formula  space group  case  method  remark  result
ordered Hf0.5Zr0.5O2  Pc  Sb at the Hf position (Sb_Hf), net spin 1 μB at charge -2 and 0 μB at charge -3, in a metastable form at charge -3  HSE06  one charge is never the lowest (negative U); the same atoms are lower as another defect; such energies were too low in their lab check  vertical photoionization energy for electron emission from charge state -3 1.86 eV
(110) MgF2 surface  -  top Mg atom (originally bonded to 5 F) carrying 2 Me2amd (the surface has 2 F fewer; Me2amd = N,N'-dimethylacetamidinate), 1.58 nm² cell  r2SCAN+rVV10  a state may be metastable; crowded by its periodic images  Bader partial charge on the magnesium atom 1.78 e; overall QTAIM (Bader) charge of the ligands -1.68 e; outward shift of the Mg atom 0.50 Å; d_min(Mg–surface) 1.99 Å; N_b(Mg–surface), remaining 5
(OH + H)/Si(100)-(2×1) with one pair on every dimer and all pairs oriented alike along the row  -  band of the Si-O stretch of OH bonded to Si (one mode per cell) at the reacting site after the step O-H* + O-MoO2Cl* → (O)2MoO2* + HCl (earlier: MoO2Cl2 binds at O-H and loses Cl as HCl), 1.2 nm² cell  PBEsol  not checked against measurements; the product may have lower forms; rough, from few k-points  IR intensity per cell summed over both in-plane directions 57 km/mol
monoclinic HfO2  P21/c  pair made of Ta at the Hf position and Ca at the Hf position (Ta_Hf–Ca_Hf), charge -2, spin 1/2, about C1 symmetry, nucleus: Hf with 7 O at 2.06 to 2.25 Å, 3.43 Å from the atom with the most spin  HSE06  hardly checked against measurements for such a metal; the isotropic part lacks core polarization  A_iso(¹⁷⁷Hf) 9.65 MHz; dipolar ¹⁷⁷Hf hyperfine coupling constant T (A∥ = a_iso + 2T) 0.34 MHz
one adsorbed Au atom on a (110)-oriented Ta substrate compressed by 3% along both in-plane directions  -  -  PBEsol  the same calculation in r2SCAN+rVV10 missed its lab check on metal adatoms  adsorption energy relative to the free atom (negative = bound) -4.597 eV
thermal ALD of Rh on Rh(211) from Rh(MeCp)(chd), then O3  -  doses: 10 Pa for 2 s then 100 Pa for 10 s, with 5 s purges, chd: 1,3-cyclohexadiene  a mean-field microkinetic model on optB88-vdW//rev-vdW-DF2 (worse than guessing on published processes)  this model missed its lab check; every site acts as a step edge in the model; the precursor already loosens a ligand as it lands; the model has no sink for the precursor's carbon, so any that stays limits growth; crowding rests on a rough rule; saturation is unsure, as dense layers rebuild the surface; unlimited, CVD-like growth from an endless supply of gas, with solid C favoured  net Rh atom uptake per ALD cycle at 200 °C 340 atoms/nm²; net Rh atom uptake per ALD cycle at 300 °C 59 atoms/nm²; net Rh atom uptake per ALD cycle at 400 °C 39 atoms/nm²
RuO2  P42/mnm  interstitial F (F_i), most stable site, F next to 3 Ru and 4 O, host O displaced off the lattice sites  r²SCAN  run without spin, though r2SCAN would give the crystal moments  ħω_min of the three F normal modes (frozen host) 31 meV; energy quantum of the second-highest of the three localised fluorine vibrations with the host held fixed 53 meV; energy of the highest of the three local vibrational modes of F in a frozen host lattice 63 meV
SiC  P63mc  Si on the C sublattice at the Si-terminated core of the 90° basal-plane Shockley partial, 4H polytype, Burgers vector 1/3⟨1-100⟩, line along ⟨11-20⟩, glide plane (0001), core structure: glide set, with the double-period reconstruction, one defect per 12.3 Å of line  HSE06 on r2SCAN geometries  not checked against measurements  equilibrium charge state q at the dislocation core for E_F = E_VBM + E_g/2 0.00 e; equilibrium charge state q in the bulk for E_F = E_VBM + E_g/2 0.00 e; core-site defect level (+1/0) above bulk E_v 0.64 eV; (+1/0) transition level above the bulk valence band maximum for the defect in bulk material 0.29 eV
chlorine-covered α-cristobalite SiO2(101) at 4.9 Cl atoms/nm²  -  etch step (*O)3SiCl + Cl2(g) → (*O)2SiCl2 + *OCl (Cl2 breaking the Si-O back bond), 1.63 nm² cell  transition-state theory on HSE06-D3(BJ)//r2SCAN+rVV10  r2SCAN+rVV10 missed its lab check on barriers; a lower path may exist  log₁₀ of the barrier-crossing rate (s⁻¹ per free site) from the gas phase at 25 °C and 1 Torr -49.6; log₁₀ of the barrier-crossing rate (s⁻¹ per free site) from the gas phase at 250 °C and 1 Torr -27.6; log₁₀ of the barrier-crossing rate (s⁻¹ per free site) from the gas phase at 600 °C and 1 Torr -15.7; base-10 logarithm of the first-order rate constant in s⁻¹ for reaction of the adsorbed reactant at 25 °C -44.1; base-10 logarithm of the first-order rate constant in s⁻¹ for reaction of the adsorbed reactant at 250 °C -20.4; base-10 logarithm of the first-order rate constant in s⁻¹ for reaction of the adsorbed reactant at 600 °C -7.8
β-Si3N4(0001) (6.0 NH2/nm², 6.0 NH/nm²)  -  O atom (in a molecule with no bond to the surface; bonded to C; accepting an H bond from N, accepting an H bond from O) of intact adsorbed 2,2,6,6-tetramethyl-3,5-heptanedione (enol), coverage 0.67 per nm²  r2SCAN on r2SCAN+rVV10 geometries  -  ground-state Bader charge of O -1.19 e
Br-doped 2H-MoS2 (P63/mmc) with 1% of S sites substituted (3.7×10²⁰ cm⁻³)  -  bulk layered crystal, periodic array of neutral dopants, at the undoped r2SCAN+rVV10 lattice, site symmetry m  r2SCAN+rVV10  not checked against measurements; another form is close in energy, and other methods may prefer it  average linear lattice expansion if the cell were free to relax 0.108 %; c-axis lattice strain upon cell relaxation 0.191 %; linear strain transverse to c on releasing the cell constraint 0.066 %; Δa/a per unit doping concentration 2.92 Å³; computed ΔE_g from dopant-induced strain only 0.009 eV
amorphous In-Ga-Zn oxide (In:Ga:Zn = 1:1:4)  -  Zn atom (bonded to 4 O; 3.86 Å from the defect) at an O vacancy with one H 4.2 Å away (charge -1; as H on metal; the missing O was bonded to 1 In and 3 Zn; the metals nearest to the vacant site are Ga at 1.5 Å, In at 1.8 Å, Zn at 2.5 Å, Zn at 2.6 Å and Zn at 3.3 Å)  r²SCAN  not checked against measurements; a learned potential made the glass; metals trap two of the electrons, and in HSE06 such forms are almost never as stable as charge +1; without the cell's charged background, about 0.2 eV higher per unit of positive charge; with the core hole its sign may differ  initial-state Zn 1s core-level binding energy shift relative to the Zn average in the defect-free film 0.46 eV; Zn 1s binding energy shift in the initial-state approximation, relative to the same atom without the defect 0.02 eV
RhSi  Pnma  neutral vacant Si site (Va_Si), rich limits set by the pure elements or spontaneous vacancies, ignoring other compounds  PBEsol on r2SCAN geometries  not checked against measurements  formation energy in the Rh-rich limit 1.52 eV; formation energy in the Si-rich limit 3.29 eV
amorphous In-Zn-O with In:Zn = 1:1  -  O atom (bonded to 2 In and 2 Zn; 3.59 Å from the defect) at interstitial H (charge +1; as a hydroxyl; nearest metals Zn at 2.5 Å, In at 2.6 Å, In at 2.6 Å, In at 2.7 Å and In at 3.1 Å)  r²SCAN  such values missed their lab check; a learned potential made the glass; includes a lasting rearrangement of the glass  NQCC C_Q for ¹⁷O 2.94 MHz; η_Q 0.83
amorphous In-Ga oxide (In:Ga = 2:1)  -  O atom (bonded to 3 In and 1 Ga; 3.12 Å from the defect) at interstitial H (charge -1; as H on metal; nearest metals In at 1.8 Å, In at 1.9 Å, In at 2.9 Å, In at 3.0 Å and Ga at 3.7 Å)  HSE06 on r2SCAN geometries  such values missed their lab check; a learned potential made the glass; usually not the lowest form at this charge  NQCC C_Q for ¹⁷O -2.83 MHz
SiO2/4H-SiC(1-100)  -  O atom (bonded to 2 Si at 1.61 to 1.62 Å with an angle of 146°; 5.2 Å from the defect's centre; 6.0 Å into the amorphous SiO2 from the other interface) at an O vacancy (charge 0; 4.6 Å into the amorphous SiO2 from the interface) in a stack  r2SCAN ΔSCF on HSE06 geometries  atoms' shifts narrowly missed their lab check; one small model of the interface  core-level shift (CLS) of O 1s from its mean binding energy inside the pristine (defect-free) amorphous SiO2 0.02 eV